| formula | space group | system | theory | Seebeck coefficient at 600 K and a carrier concentration of 1e+18 cm⁻³ [uV/K] | Seebeck coefficient at 600 K and a carrier concentration of 1e+19 cm⁻³ [uV/K] | Seebeck coefficient at 600 K and a carrier concentration of 1e+20 cm⁻³ [uV/K] |
|---|---|---|---|---|---|---|
| Zn3(BO3)2 | P-1 | electrons | HSE06 + spin-orbit coupling | -483 | -288 | -117 |